First-principles data

With HSE06 + SOC, we obtain for the AlxGa1−xAs (x = 0.0625)/InxAl1−xP (x = 0.75) interface on GaAs(110) a conduction band discontinuity ΔE_c (positive if higher in In0.75Al0.25P) of 0.127 eV, a valence band discontinuity ΔE_v (positive if higher in Al0.0625Ga0.9375As) of 0.422 eV, a calculated E_g(Al0.0625Ga0.9375As) of 1.38 eV and a calculated E_g(In0.75Al0.25P) of 1.93 eV.
With HSE06 + SOC, we obtain for ZnTe/Hg0.6875Cd0.3125S on ZnTe(001) a conduction band discontinuity ΔE_c (positive if higher in Hg0.6875Cd0.3125S) of -1.91 eV, a valence band discontinuity ΔE_v (positive if higher in ZnTe) of 0.593 eV, a calculated E_g(ZnTe) of 1.99 eV and a calculated E_g(Hg0.6875Cd0.3125S) of 0.674 eV.
With HSE06 + SOC, we obtain for the Ge/ZnSe1−xTex (x = 0.1875) interface on Ge(110) (remark: this method failed a lab check: barrier for electrons) a conduction band discontinuity ΔE_c (positive if higher in ZnSe0.8125Te0.1875) of 0.142 eV.
With HSE06 + SOC, we obtain for the Si/Si1−xGex (x = 0.3125) interface on Si0.25Ge0.75(001) a conduction band discontinuity ΔE_c (positive if higher in Si0.6875Ge0.3125) of 0.251 eV, a valence band discontinuity ΔE_v (positive if higher in Si) of -0.148 eV, a calculated E_g(Si) of 0.627 eV and a calculated E_g(Si0.6875Ge0.3125) of 0.730 eV.